Computed values

Ru(CH3NC(CH3)NCH2)(Me-amd) adsorbed on Ru(10-11), Me-amd: N,N'-dimethylacetamidinate
functional: rev-vdW-DF2
d_min(Ru_ads-Ru_surf): 2.58 Å
smallest bond length between C of the adsorbate and Ru of the surface: 2.13 Å
smallest bond length between N of the adsorbate and Ru of the surface: 2.03 Å
longest intra-adsorbate Ru-N bond length: 2.12 Å
longest intra-adsorbate C-N bond length: 1.48 Å
internal C-C bond length of the adsorbate: 1.51 Å